DFT results

formula, system, theory, remark, result
amorphous indium gallium zinc oxide with an atomic ratio of In:Ga:Zn = 3:1:2, "In atom (bonded to 6 O; 3.69 Å from the defect) at an O vacancy holding one H (charge +1; as H on metal; the missing O was bonded to 3 In and 1 Zn; nearest metals Zn at 2.0 Å, In at 2.2 Å, In at 2.5 Å, In at 2.5 Å and In at 3.6 Å)", HSE06 on r2SCAN geometries, "such values missed their lab check, which had only other elements; a learned potential made the glass", C_Q(¹¹⁵In) 120 MHz
gaseous ZrCl4(AsH3), name: (arsine)tetrachlorozirconium, ωB97M-V//ωB97X-D3(BJ), -, E(cation//cation) − E(cation//neutral) -0.89 eV; energy of the optimised anion relative to the vertically formed anion -0.45 eV
N(CH3)3 adsorbed on Al/Co-terminated CoAl(110), -, RPBE//rev-vdW-DF2, the same calculation in rev-vdW-DF2 missed its lab check, "adsorption energy, with more negative values meaning stronger binding -0.07 eV; E_form (ref. CH4(g), NH3(g), H2(g)) 3.09 eV"
elementary step CCCHCHCC* + * → CHCHCC* + C2* on Mo(111), -, RPBE//rev-vdW-DF2, -, activation energy (Ea) relative to the adsorbed reactant state 1.34 eV
Al(C2H5)3I* + TaI4* -> Al(C2H5)2I* + Ta(C2H5)I4* on Al-terminated Al3Ta (110), -, rev-vdW-DF2, this method puts whole depositions too far uphill, reaction energy for separately adsorbed reactants and products 0.42 eV
isolated system of one neutral neon atom and one neutral palladium atom, "lowest electronic state found, relative to the separate atoms", scalar-relativistic LDA, not checked against measurements, pair interaction energy at an interatomic distance of 1.1 Å 43.76 eV; pair interaction energy at an interatomic distance of 1.2 Å 27.02 eV; pair interaction energy at an interatomic distance of 1.3 Å 16.52 eV; pair interaction energy at an interatomic distance of 1.4 Å 9.993 eV; pair interaction energy at an interatomic distance of 1.5 Å 5.978 eV; pair interaction energy at an interatomic distance of 1.6 Å 3.528 eV
C2H2 on Ru(10-15), -, rev-vdW-DF2, -, "ΔE_ZPE,ads 0 eV; net charge of the adsorbed species by Bader analysis -0.70 e; adsorption-induced work function change at a coverage of one adsorbate per 1.35 nm² -0.16 eV; highest harmonic wavenumber of the adsorbate 2935 cm^-1"
amorphous SiO2 surface at a coverage of 4.1 OH per nm², "C atom (in C2H8N, which has no bond to the surface; bonded to 3 H and N; one of 2 alike) of reacted HNMe2 (turned into C2H8N (with H from the slab, with no bond to the surface)), coverage 0.69 per nm²", PBEsol ΔSCF on r2SCAN+rVV10 geometries, "its lab check passed, but had no case like this; one small patch, and a learned potential made the glass; the surface is metastable, as it has a lower form; other products may be lower", "EB(C 1s) (adsorbate-free surface E_vac = 0, calibrated to one experimental line) 292.13 eV"
amorphous indium gallium zinc oxide with an atomic ratio of In:Ga:Zn = 3:2:1, "Ga atom (bonded to 4 O; 3.95 Å from the defect) at interstitial H (charge -1; as a hydroxyl; nearest metals Zn at 2.5 Å, Ga at 2.5 Å, In at 2.7 Å, In at 2.8 Å and Ga at 3.0 Å)", HSE06 on r2SCAN geometries, "such values missed their lab check; a learned potential made the glass; metals trap two of the electrons, and in HSE06 such forms are almost never as stable as charge +1", ⁷¹Ga C_Q -9.1 MHz
a 5-layer stack of MoS2 in AbA CaC AbA BcB CaC stacking, "sites lettered from the bottom, anions in capitals", optB86b-vdW, not checked against measurements, interlayer distance between the facing atomic planes of layers 1 and 2 from the bottom 3.037 angstrom; interlayer distance between the facing atomic planes of layers 2 and 3 from the bottom 3.036 angstrom; interlayer distance between the facing atomic planes of layers 3 and 4 from the bottom 3.034 angstrom; interlayer distance between the facing atomic planes of layers 4 and 5 from the bottom 3.036 angstrom
"polar orthorhombic (Pca21) ZrO2 with Al on 12.5% of the cation sites, Ge on 6.25% of the cation sites and compensating vacancies on 3.12% of the O sites", "stress-free, one quasi-random Zr26Al4Ge2O62 cell, single domain, axis 1 the long one and 3 along the polarization as counted from fluorite", r²SCAN, "not checked against measurements; the polar phase is strongly distorted; uncertain, as one strain is very soft", d33 -10.9 pm/V; d31 -25.5 pm/V; d32 -4.7 pm/V; d15 -8.0 pm/V; d24 -11.7 pm/V
silver substituted for silicon at the (110) twin boundary in MnP-structured NiSi, one solute atom per 0.68 nm², RPBE, not checked against measurements; the fracture surfaces are metastable, "ΔW_sep per solute atom (Rice-Wang), solute at the most stable site of either fracture surface, negative for embrittlement -0.87 eV"